Within SCAN, ZrOHCl (space group Pmm2) (biaxially strained by +1.6% in the (001) plane) is found to have an electronic density of states near the Fermi level (within about 0.2 eV) of 0.492 states/eV per atom and an average Fermi velocity of 2.195 10⁵ m/s.
Within revPBE, germanium-IV is found to have an electronic density of states near the Fermi level (within about 0.2 eV) of 0.192 states/eV per atom.
Within DFT (PBE), iron platinum (space group Imm2) is found to have an electronic density of states near the Fermi level (within about 0.2 eV) of 0.720 states/eV per atom, a spin polarisation in the vicinity of the Fermi level of -48.44 % and a largest atomic spin magnetic moment of 3.017 μB. Measurements on FePt (CuAuI type, P4/mmm) find an ordered moment of 2.8 μB (for Fe, 300 K, ordered, moment parallel to c, neutron diffraction).
GdPtHgCd (space group F-43m) (uniaxial strain ε = +2.4% along [111]) was studied in DFT (PBE), where its electronic density of states near the Fermi level (within about 0.2 eV) equals 0.612 states/eV per atom, its average Fermi velocity equals 6.368 10⁵ m/s, its spin polarisation in the vicinity of the Fermi level equals -3.72 %, its largest atomic spin magnetic moment equals 6.968 μB, its energy relative to the unstrained structure equals 1.498 meV/atom and its uniaxial normal stress (compression negative) equals 0.859 GPa.
Within DFT-LDA, Sn2GePb2 (space group Imm2) is found to have an electronic density of states near the Fermi level (within about 0.2 eV) of 0.195 states/eV per atom, a polycrystalline shear modulus in the Voigt-Reuss-Hill approximation of 21.64 GPa, an E_VRH of 55.61 GPa, a Hill-averaged Poisson ratio of 0.285, a polycrystalline longitudinal elastic wave velocity vl of 3.109 km/s and a vt (polycrystal) of 1.705 km/s.
Within DFT (PBE), calcium trisulfide (space group Pmm2) (remark: doubtful) is found to have an electronic density of states near the Fermi level (within about 0.2 eV) of 0.167 states/eV per atom.
Within WC, SiSn (space group I-4m2) is found to have an electronic density of states near the Fermi level (within about 0.2 eV) of 0.414 states/eV per atom and an average Fermi velocity of 12.21 10⁵ m/s.
Within DFT (PBE), FeCoPdNi (space group Pmmm) (remark: doubtful) is found to have an electronic density of states near the Fermi level (within about 0.2 eV) of 0.725 states/eV per atom.
CuGa2SiN4 (space group P-6m2) (+2.25% biaxial strain in the (0001) plane, other dimensions held) was studied in DFT (PBEsol), where its electronic density of states near the Fermi level (within about 0.2 eV) equals 0.193 states/eV per atom, its energy relative to the unstrained structure equals 17.47 meV/atom and its average in-plane stress (tensile positive) equals 11.55 GPa.
Within WC, CaF2-type PtIn2 is found to have an electronic density of states near the Fermi level (within about 0.2 eV) of 0.372 states/eV per atom and an average Fermi velocity of 11.53 10⁵ m/s.
Within PBE+D3, Li3Al2 (space group R-3m) is found to have an electronic density of states near the Fermi level (within about 0.2 eV) of 0.195 states/eV per atom.
Within AM05, Ti4Si3Ge (space group P2/m) (at 10 GPa) is found to have an electronic density of states near the Fermi level (within about 0.2 eV) of 0.544 states/eV per atom.
Within DFT (PBEsol), TaZrCN (space group P3m1) is found to have an electronic density of states near the Fermi level (within about 0.2 eV) of 0.710 states/eV per atom, an average Fermi velocity of 2.931 10⁵ m/s, a polycrystalline shear modulus in the Voigt-Reuss-Hill approximation of 134.7 GPa, an E_VRH of 346.0 GPa, a single-crystal elastic constant C11 of 484.6 GPa and a single-crystal elastic constant C12 of 168.5 GPa.
Within DFT (PBEsol), MnFeCoPd (space group Amm2) is found to have an electronic density of states near the Fermi level (within about 0.2 eV) of 0.905 states/eV per atom, a spin polarisation in the vicinity of the Fermi level of -62.62 % and a largest atomic spin magnetic moment of 3.544 μB.
WPb2 (space group P6222) was studied in r2SCAN meta-GGA, where its electronic density of states near the Fermi level (within about 0.2 eV) equals 0.583 states/eV per atom.
ScBN2 (space group Cmm2) was studied in r2SCAN+rVV10, where its electronic density of states near the Fermi level (within about 0.2 eV) equals 0.187 states/eV per atom and its average Fermi velocity equals 3.003 10⁵ m/s.
ZnTiIr2 (space group Fm-3m) was studied in DFT (PBE) (remark: doubtful), where its electronic density of states near the Fermi level (within about 0.2 eV) equals 0.106 states/eV per atom.
Within DFT (PBEsol), Hf3N2 (space group R3m) is found to have an electronic density of states near the Fermi level (within about 0.2 eV) of 0.598 states/eV per atom.
Within DFT (PBE), In2NAs (space group R3m) is found to have an electronic density of states near the Fermi level (within about 0.2 eV) of 0.195 states/eV per atom and an average Fermi velocity of 3.693 10⁵ m/s.
Bi2SbS3 (space group P-3m1) was studied in revTPSS, where its electronic density of states near the Fermi level (within about 0.2 eV) equals 0.517 states/eV per atom.
3R-CaSi2 (space group R-3m) (-2.4% biaxial strain in the (0001) plane) was studied in PW91, where its electronic density of states near the Fermi level (within about 0.2 eV) equals 0.214 states/eV per atom and its average Fermi velocity equals 4.106 10⁵ m/s.
AuCd4 (space group Ccce) was studied in revPBE+D3(BJ) (remark: doubtful), where its electronic density of states near the Fermi level (within about 0.2 eV) equals 0.303 states/eV per atom.
Na2PbClF6 (space group Fm-3m) was studied in r2SCAN meta-GGA, where its electronic density of states near the Fermi level (within about 0.2 eV) equals 0.841 states/eV per atom.
α-tin (space group Fd-3m) (biaxially strained by -0.5% in the (111) plane) was studied in RPBE, where its electronic density of states near the Fermi level (within about 0.2 eV) equals 0.038 states/eV per atom.
Within revTPSS, Zr2CSn MAX phase (space group P63/mmc) (-1.5% biaxial strain in the (0001) plane) is found to have an electronic density of states near the Fermi level (within about 0.2 eV) of 0.399 states/eV per atom.
CuCd3 (space group Pm-3m) was studied in DFT (PBEsol), where its electronic density of states near the Fermi level (within about 0.2 eV) equals 0.300 states/eV per atom, its average Fermi velocity equals 12.13 10⁵ m/s, its polycrystalline shear modulus in the Voigt-Reuss-Hill approximation equals 18.39 GPa, its E_VRH equals 51.33 GPa, its single-crystal elastic constant C11 equals 103.3 GPa and its single-crystal elastic constant C12 equals 71.34 GPa.
Hf2TiNbN4 (space group Pmmm) was studied in LAK, where its electronic density of states near the Fermi level (within about 0.2 eV) equals 0.379 states/eV per atom.
Within r2SCAN meta-GGA, ZrTi4N5 (space group C2/m) is found to have an electronic density of states near the Fermi level (within about 0.2 eV) of 0.397 states/eV per atom.
NaZrS2 (space group R3m) was studied in DFT-LDA, where its electronic density of states near the Fermi level (within about 0.2 eV) equals 0.382 states/eV per atom, its average Fermi velocity equals 5.184 10⁵ m/s, its polycrystalline shear modulus in the Voigt-Reuss-Hill approximation equals 38.09 GPa, its E_VRH equals 97.18 GPa, its single-crystal elastic constant C11 equals 136.6 GPa and its single-crystal elastic constant C12 equals 45.89 GPa.
IrCu2Al6 (space group P2/m) was studied in WC, where its electronic density of states near the Fermi level (within about 0.2 eV) equals 0.335 states/eV per atom.
Sn2SeTe3 (space group P3m1) was studied in DFT-LDA, where its electronic density of states near the Fermi level (within about 0.2 eV) equals 0.547 states/eV per atom.
NbVN2 (space group P3m1) was studied in AM05, where its electronic density of states near the Fermi level (within about 0.2 eV) equals 0.380 states/eV per atom.